The magnesium–magnesium complex (MgSi–MgSi) in 4H-carborundum (4H polytype, charge 0, spin 2, on the hexagonal site of Si and the quasi-cubic site of Si, about C1 symmetry, nucleus: C with 3 Si at 1.82 to 1.84 Å and 1 Mg at 2.08 Å, 3.21 Å from the atom with the most spin) was studied in HSE06 (remark: a state with opposed spins is lower; the ground state is unsure), where its smallest-magnitude principal component of the carbon-13 HFC tensor equals 1.99 MHz, its A(¹³C) principal value (second largest in magnitude) equals 2.77 MHz, its largest-magnitude principal component of the carbon-13 HFC tensor equals 16.5 MHz and its core spin-polarisation contribution to the ¹³C Fermi contact term equals -5.74 MHz.